Computed values

We ran r2SCAN on the Pt(Ga) defect in InGaZnO4 (IGZO) (space group No. 10) (Ga and Zn ordered in rows, charge -1) and found that its ⟨q_Bader⟩ over 2 Ga atoms at 3.5 Å from the defect centre is 1.92 e, its Bader charge on a single O atom at 3.5 Å from the defect centre is -1.30 e, its ⟨q_Bader⟩ over 2 In atoms at 3.6 Å from the defect centre is 1.93 e, its ⟨q_Bader⟩ over 2 Zn atoms at 3.7 Å from the defect centre is 1.32 e, its ⟨q_Bader⟩ over 2 O atoms at 4.1 Å from the defect centre is -1.31 e and its ⟨q_Bader⟩ over 2 O atoms at 4.3 Å from the defect centre is -1.31 e.